1. MnCo2InN (space group P4/mmm), -1.6% uniaxial strain along [001]: r2SCAN (remark: doubtful) strain-induced change in total energy 3.304 meV per atom, σ_uniaxial (tensile > 0) -5.611 GPa
2. Al2Ga3P4Sb (space group Imm2, orthorhombic), +4.5% biaxial strain in the (001) plane, other dimensions held: PBEsol strain-induced change in total energy 42.80 meV per atom, mean in-plane stress σ∥ (positive = tensile) 6.461 GPa
3. AlGa4NP4 (space group R3m, rhombohedral), -4.5% biaxial strain in the (0001) plane: rMS-RPBEl strain-induced change in total energy 50.99 meV per atom, mean in-plane stress σ∥ (positive = tensile) -10.15 GPa
4. La2Pt8P (space group Amm2), +0.8% uniaxial strain along [100]: PET-OMAD-S (machine-learned potential) strain-induced change in total energy 0.613 meV per atom, σ_uniaxial (tensile > 0) 1.322 GPa